DFT results

Formula	Space group	Case	Functional	Remark	Result
Hf$_3$GeO$_8$	No. 215	Al-on-Hf substitution ($\mathrm{Al_{Hf}}$)	r2SCAN with HSE06 band edges	-	spectral width of the emission at T = 300 K (e⁻ capture, initial q = 0) 0.76 eV
Li$_5$ReO$_6$	No. 12	Mg-on-Li substitution ($\mathrm{Mg_{Li}}$), Wyckoff site 4g, x = 0, y = 0.32, z = 0	r2SCAN with HSE06 band edges	further charges may be stable; Its formation energy is below zero at every Fermi level, so either the crystal takes up this defect in bulk, or a competing phase that would limit it isn't listed	transition level ε(0/+) measured from the VBM 2.68 eV; transition level ε(0/+) measured down from the CBM 0.92 eV
In$_2$Se$_5$	No. 15	-	r2SCAN+rVV10	-	vertical distance between the top and bottom atoms of a layer 3.67 Å; basal spacing of the crystal 6.12 Å; min. interlayer contact length 3.39 Å
ThP$_2$	No. 62	(101) facet, outermost layer ThP, subsurface P	DFT-r2SCAN	-	surface formation energy 1.09 J m-2
cubic GeTe	No. 225	(311) facet, outermost layer half a layer of Te, subsurface Ge	r2SCAN+rVV10	-	displacement of surface tellurium atoms away from the middle of the slab 0.00 Å
TiAl3	I4/mmm	(101) surface, ending in half a plane of Al over Al, Al, Ti, Al, Al, Al and Ti	DFT-r2SCAN	-	direction-averaged surface stress (tensile positive) 2.1 N/m
CuAu-ordered CuInS$_2$	-	H at an interstitial site ($\mathrm{H_{i}}$)	DFT-HSE06	-	transition level ε(0/+) measured from the VBM 1.18 eV; transition level ε(0/+) measured down from the CBM 0.01 eV
Ba$_3$Te$_4$O$_{11}$	No. 2	(01$\bar{1}$) facet, outermost layer O, subsurface O, half a layer of O, Te and Te, from the bulk band edges	DFT-r2SCAN	-	E$_{vac}$ − E$_{CBM}$ 2.37 eV